DFT results

We ran DFT-r2SCAN on Mo2Ta (No. 139) (on the lattice of WMo2) and found that its density of electronic states g(E) within roughly 0.2 eV on either side of the Fermi level is 0.389 states/eV per atom.
When fcc Ir is calculated with DFT-PBE, the density of electronic states g(E) within roughly 0.2 eV on either side of the Fermi level is 0.954 states/eV per atom, the ⟨vF⟩ is 7.633 10⁵ m/s, the isotropic shear modulus μ (Hill approximation) is 221.9 GPa, the VRH Young's modulus is 549.2 GPa, the second-order elastic constant C11 is 586.4 GPa and the second-order elastic constant C12 is 230.2 GPa. In the lab, it shows a shear modulus of 210 GPa (fcc, 293 K), a Young's modulus of 528 GPa (fcc, 293 K), a C11 of 580 GPa (fcc, 298 K) and a C12 of 242 GPa (fcc, 298 K).
We ran DFT-PBEsol on HfMoSi6Ta (No. 3) (+3.6% biaxial strain in the (100) plane, other dimensions held) and found that its density of electronic states g(E) within roughly 0.2 eV on either side of the Fermi level is 0.324 states/eV per atom and its mean in-plane stress σ∥ (positive = tensile) is 14.66 GPa.
We ran DFT-PBEsol on rock-salt AsSn (at 2 GPa) and found that its density of electronic states g(E) within roughly 0.2 eV on either side of the Fermi level is 0.302 states/eV per atom, its ⟨vF⟩ is 15.40 10⁵ m/s, its intraband plasma frequency ωp (isotropic average) is 9.063 eV and its ⟨ρλ⟩ (orientational average) is 9.104 10⁻¹⁶ Ω m².
We ran DFT-PBEsol on C2N3Zr5 (No. 12) (+1.5% uniaxial strain along [100], other dimensions held) and found that its density of electronic states g(E) within roughly 0.2 eV on either side of the Fermi level is 0.280 states/eV per atom, its strain energy per atom is 3.994 meV atom⁻¹ and its axial stress under uniaxial loading (tensile positive) is 7.058 GPa.
When CdY (No. 221) is calculated with DFT-r2SCAN, the density of electronic states g(E) within roughly 0.2 eV on either side of the Fermi level is 0.855 states/eV per atom and the ⟨vF⟩ is 4.298 10⁵ m/s.
We ran DFT (LDA) on MoReS4 (No. 187) and found that its density of electronic states g(E) within roughly 0.2 eV on either side of the Fermi level is 0.566 states/eV per atom.
We ran WC on MnFeNi6 (P4/mmm) and found that its density of electronic states g(E) within roughly 0.2 eV on either side of the Fermi level is 0.724 states/eV per atom, its spin polarization near the Fermi level is -39.72 % and its maximum atom-resolved spin moment is 3.274 μ_B.
We ran rVV10 on LaNi2Si2 (No. 139) (on the lattice of LaNi2Ge2) and found that its density of electronic states g(E) within roughly 0.2 eV on either side of the Fermi level is 0.807 states/eV per atom.
When InGaBi2 (P4/mmm) (+4.5% biaxial strain in the (001) plane) is calculated with DFT-PBE, the density of electronic states g(E) within roughly 0.2 eV on either side of the Fermi level is 0.552 states/eV per atom, the strain energy per atom is 14.59 meV atom⁻¹ and the mean in-plane stress σ∥ (positive = tensile) is 1.897 GPa.
We ran DFT-PBE on PtS2Se2Ti (No. 164) (remark: doubtful) and found that its density of electronic states g(E) within roughly 0.2 eV on either side of the Fermi level is 0.321 states/eV per atom.
When CNb2 (No. 164) is calculated with DFT-PBEsol, the density of electronic states g(E) within roughly 0.2 eV on either side of the Fermi level is 0.470 states/eV per atom.
When hcp Cu (No. 194) (+3% biaxial strain in the (11-20) plane, other dimensions held) is calculated with DFT-PBEsol, the density of electronic states g(E) within roughly 0.2 eV on either side of the Fermi level is 0.333 states/eV per atom and the ⟨vF⟩ is 9.589 10⁵ m/s.
When Al3Pd3Sc2 (No. 115) is calculated with DFT-PBE, the density of electronic states g(E) within roughly 0.2 eV on either side of the Fermi level is 0.732 states/eV per atom.
We ran DFT-r2SCAN on Hf2N5Nb3 (No. 166) (at 5 GPa) and found that its density of electronic states g(E) within roughly 0.2 eV on either side of the Fermi level is 0.380 states/eV per atom.
We ran DFT-PBE on RuMo4 (I4/mmm) (at 3 GPa) and found that its density of electronic states g(E) within roughly 0.2 eV on either side of the Fermi level is 0.856 states/eV per atom.